First-principles data

When a surface Ru atom (bonded to 9 Ru, and to C of the adsorbate; 1.2 Å below the adsorbate-free surface's top heavy atom; one of 2 alike) beside reacted InMe3 (split into CH3In (on Ru) and 2 × CH3 (on Ru)) on Ru(0001), with a quarter layer of O in hcp hollows (2×2) (coverage 0.99 per nm²) is calculated with PBEsol ΔSCF on r²SCAN+rVV10 geometries (remark: its lab check passed, but had no case like this; other products may be lower), the binding energy of the Ru 3d5/2 photoemission line (zero at the Fermi level, calibrated using one measured line) is 279.66 eV and the Ru 3d5/2 binding energy shift relative to the substrate peak is -0.33 eV.